We ran LC-ωPBE-D3(BJ)/SMD//B3LYP-D4 on the aqueous cleavage of the Si-C bond of Si(CH3)2(OH)-CH3 (a cluster model of a low-k organosilicate) by F⁻ (3 further explicit waters, etchant at 1 mol/L, direct path with no adduct) (remark: this method missed its lab check; the change with temperature is unreliable) and found that its log10 k (Eyring, per bond, k in s⁻¹, 80 °C, 1 M etchant) is -16.2.